DFT results

F-43m InAs(111)A on R-3 NiTiO3(0001) / r2SCAN+rVV10 / work of separation 1.08 J/m² / shortest distance across 2.27 Å / interface dipole -0.07 eV